Computed values

Formula	Symmetry	Functional	Formation enthalpy [eV atom⁻¹]
La2TaReN6	R3	r2SCAN+rVV10	-1.28
ScAuSb (scandium gold antimonide)	F-43m, cubic	r2SCAN	-0.63